DFT results

MgZr2As2 [P4/mbm] by PET-OMAD-S (machine-learned potential) → bulk elastic modulus 104 GPa
La10ZnAgPb6 [P-31m, no. 162] by DFT-PBEsol → bulk elastic modulus 51 GPa
HfPdSi [P-62m, no. 189] by PET-OMat-S (machine-learned potential) → bulk elastic modulus 160 GPa
ScCuSSe [C2/m, no. 12] by PET-OMat-S (machine-learned potential) → bulk elastic modulus 64 GPa
Sc3RhAu2 [P4/mmm] by PET-OMat-S (machine-learned potential) → bulk elastic modulus 114 GPa
Ca2Au2Al [C2/c, no. 15] by DFT-PBEsol → bulk elastic modulus 60 GPa
NbPdZn2 [P4/mmm, no. 123] by DFT-PBEsol → bulk elastic modulus 160 GPa
Ta2VRu5 [Pbam, no. 55] by PET-OMat-S (machine-learned potential) → bulk elastic modulus 255 GPa
La3Pd2NiSn3 [P-62m, no. 189] by SevenNet-0 (machine-learned potential) → bulk elastic modulus 84 GPa
Cu5Ge [C2/m] by DFT-PBEsol → bulk elastic modulus 156 GPa
Ti7VC4 [R3m, no. 160] by PET-OMat-S (machine-learned potential) → bulk elastic modulus 140 GPa
CoPtNi2Al4 [P4mm, no. 99] by PET-OMat-S (machine-learned potential) → bulk elastic modulus 167 GPa